Calculated properties

## the B20 CoSi(001) / 7 atomic planes of N-terminated rock-salt TaN(111) / B20 CoSi(001) junction, listed from the bottom up, matched at 5:12:5 surface cells, strained by up to 2.7%, each crystal's close-packed rows turned from the last one's by 7° then 7°
r2SCAN results
remark: an idealized interface; a layer is distorted or partly rebuilt
net Bader charge per unit area on the bottom CoSi layer: -2.4 e/nm²
net Bader charge per unit area of the TaN: 4.7 e/nm²
net Bader charge per area σ_Bader of the upper CoSi: -2.3 e/nm²